DFT results

Mg<sub>2</sub>YAg(110) slab (No. 216), 12.4 Å thick film by DFT-HSE06 => E<sub>vac</sub> − E<sub>F</sub> 3.43 eV
Sc<sub>3</sub>Cu<sub>3</sub>SeS<sub>5</sub> (No. 157) by MACE-MPA-0 (machine-learned potential) => K<sub>0</sub> 80 GPa
AgNCO (No. 11), Br<sub>C</sub>, site fraction 1/8 by rVV10 => energy of substitution 4.48 eV
ordered Sn<sub>0.25</sub>Ge<sub>0.75</sub> (No. 156) by DFT-PBEsol => average DOS within approximately ±0.4 eV of the Fermi level 0.180 states/eV per atom
Ag2Cu2In (R-3m) by DFT-r2SCAN => unit cell dimension a 2.928 angstrom, cell parameter along the c axis 33.30 angstrom, density 9.223 g/cm3, nearest-neighbor distance averaged over all atoms 2.643 angstrom, separation of the closest pair of atoms 2.462 angstrom
La<sub>2</sub>SnGe<sub>2</sub> (No. 127), Pb<sub>Sn</sub>, site fraction 1/6 by BLYP => average DOS within approximately ±0.4 eV of the Fermi level 0.468 states/eV per atom
Ca4Sb2N (I4/mmm), (100) surface, 7.1 Å film by PET-OMAD-S (machine-learned potential) => surface energy per unit area 0.73 J m-2
MnPdS<sub>2</sub>(10-10) slab (No. 166), 4.5 Å thick film by DFT-HSE06 => theoretical band-gap energy 0.00 eV
Pt<sub>2</sub>AuSn<sub>4</sub> (No. 166) by optB88-vdW => average DOS within approximately ±0.4 eV of the Fermi level 0.344 states/eV per atom
LaZn<sub>4</sub>(110) slab (No. 63), 15.9 Å thick film by DFT-HSE06 => average DOS within approximately ±0.2 eV of the Fermi level 0.466 states/eV per atom
Cd<sub>4</sub>ZnSeTe<sub>4</sub>(010) slab (No. 8), 6.7 Å thick film by r2SCAN+D4 => theoretical direct band gap 1.928 eV
TaNiGa (No. 189) by DFT-HSE06 (remark: doubtful: it includes the strain energy of another functional's geometry) => formation energy per atom -0.37 eV/atom